Crystal, Case, Theory, Remark, Smallest pseudocubic lattice constant [angstrom], Intermediate pseudo-cubic cell parameter [angstrom], Largest pseudocubic lattice parameter [angstrom]
Sr-doped antipolar orthorhombic Pbca Hf0.5Zr0.5O2 with 6.25% Sr on the cation sites and 3.12% charge-compensating O vacancies on the O sites, "0% biaxial strain relative to the polar phase's (111) plane, lowest-energy orientation for this phase, one Hf15Zr15Sr2O62 SQS cell", r2SCAN+rVV10, not checked against measurements, 5.024, 5.117, 5.272
monoclinic (P21/c) Hf0.5Zr0.5O2 with Mg on 6.25% of the cation sites and W on 6.25% of the cation sites, "stress-free, one quasi-random Hf14Zr14Mg2W2O64 cell", DFT-PBEsol, not checked against measurements, 5.098, 5.170, 5.268
tetragonal (P42/nmc) Hf0.5Zr0.5O2 with uncompensated O vacancies on 3.12% of the O sites, "-2% biaxial strain relative to the polar phase's (001) plane, lowest-energy orientation for this phase, one Hf16Zr16O62 SQS cell", DFT (r2SCAN), not checked against measurements, 4.951, 5.156, 5.221
"Pca2₁ ZrO2 with 6.25% La on cation sites, compensated by vacancies on 1.56% of O sites", "-3% biaxial strain relative to the polar phase's (001) plane, lowest-energy orientation for this phase, one Zr30La2O63 SQS cell", r2SCAN+rVV10, not checked against measurements, 4.934, 5.141, 5.360
tetragonal (P42/nmc) Hf0.25Zr0.75O2 with Al on 6.25% of the cation sites and compensating vacancies on 1.56% of the O sites, "stress-free, one quasi-random Zr23Hf7Al2O63 cell", DFT (LDA), not checked against measurements, 5.008, 5.010, 5.097
"antipolar orthorhombic HfO2 (space group Pbca) doped with Y on 12.5% of cation sites and compensating vacancies on 3.12% of O sites, dopants filling successive adjacent cation planes stacked along the polar-phase b axis", unstrained Hf28Y4O62 supercell, r2SCAN+rVV10, -, 5.061, 5.104, 5.222
tetragonal (P42/nmc) Hf0.5Zr0.5O2 with Y on 6.25% of the cation sites and Cl on 3.12% of the anion sites, "stress-free, one quasi-random Hf15Zr15Y2O62Cl2 cell", DFT (r2SCAN), "not checked against measurements; the tetragonal cell is distorted, and is tetragonal only on average", 5.138, 5.140, 5.294
antipolar Pbca polymorph of ZrO2 containing 6.25% lanthanum in its cation sublattice and 3.12% fluorine in its anion sublattice, "stress-free, Zr30La2O62F2 SQS supercell, one configuration", r2SCAN+rVV10, not checked against measurements, 5.082, 5.134, 5.283